Simulation summary

Li2ZrCl6 in R-3 | r2SCAN+rVV10 | volume 22 Å³/atom
orthorhombic ZnCdBaO$_{3}$ in #44 | HSE06 hybrid DFT | calculated least direct gap 2.88 eV
h-BN with C substitutions at B sites (0,0), (1,-1), (1,1) and N sites (0,-1), (0,0), (1,1) under an applied strain of (+1%, 0%) | ΔSCF with r2SCAN (spin-purified singlet) | zero-phonon line 1.819 eV
tetragonal GaPdPt$_{2}$ (001) in #123 | r2SCAN meta-GGA | surface energy 1.6 J/m2
BaTh4Ir5 in Cmcm | DFT (PBE) | density 13.64 g/cm³ | cohesive energy 7.18 eV/atom | states at Fermi level 0.58 per eV per atom
MnClF in Pmmn | r2SCAN+rVV10 | density 3.26 g/cm³ | cohesive energy 4.12 eV/atom
tetragonal HgCs$_{2}$F$_{4}$ in #139 | HSE06 hybrid DFT | calculated band gap 3.7 eV
tetragonal HfSiS in #129 | r2SCAN meta-GGA | magnetic moment 0.0 μB/atom
SiO2: α-quartz with 1 N and 3 H added, in charge state +1, structure 71cc8b | Our DFT code (PBEsol) | energy from the start -0.89 eV
F|Si4|CN at +2.7% strain with 17×10¹² holes per cm² | Our DFT code (LDA, charged gate) | Stark shift of the gap 11 meV | gate voltage -3.58 V | capacitance-equivalent thickness 1.78 nm
GaAs containing 2×10¹⁶ mercury atoms/cm³ at a strain of +0.6% | VASP (r2SCAN) | binding energy 31.2 meV | rms radius 3.11 nm | freeze-out temperature 108 K
orthorhombic AuCaGe in #62 | r2SCAN meta-GGA | volume 21 Å³/atom
orthorhombic MgLa$_{2}$O$_{4}$ in #64 | r2SCAN meta-GGA | formation energy -3.4 eV/atom
rhombohedral ZnTl$_{2}$SiO$_{4}$ in #146 | r2SCAN meta-GGA | magnetic moment 0.0 μB/atom
zinc blende BePo in #216 | r2SCAN+rVV10 | volume 25 Å³/atom
rutile MnO$_{2}$ | r2SCAN meta-GGA | density 5.25 g/cm³ | energy above competing phases -98 meV/atom | cohesive energy 4.98 eV/atom [experiment: density = 5 g/cm³ (pyrolusite, specific gravity), cohesive energy = 4.4716 eV per atom (tetragonal, 0 K)]
1201-type CuSr$_{2}$TlO$_{5}$, neutral oxygen vacancy (V$_{\mathrm{O}}$) | r2SCAN meta-GGA | change of the net moment by a vacancy 0.00 μB
cubic CuReZrHf in #216 | r2SCAN+rVV10 | formation energy -0.3 eV/atom
orthorhombic Sn$_{2}$In$_{5}$Rh$_{3}$ (010) in #69 | r2SCAN meta-GGA | surface energy 1.0 J/m2
cubic OsTh in #221 | DFT (PBE) | magnetic moment 0.0 μB/atom
Si: silicon with 1 C, 2 O and 2 H added, structure 76d767 | Our DFT code (PBEsol) | energy from the start -0.27 eV
cubic Al$_{2}$PtNi in #225 | r2SCAN meta-GGA | density 9.71 g/cm³ | energy above competing phases 40 meV/atom | cohesive energy 5.23 eV/atom | states at Fermi level 0.37 per eV per atom
TlAlF4 in C2/c | DD-r2SCANH with spin-orbit coupling | excess of the least direct gap over the band gap by DD-r2SCANH 0.29 eV
cubic AlBa$_{2}$SbO$_{6}$ in #225 | HSE06 hybrid DFT | calculated least direct gap 3.23 eV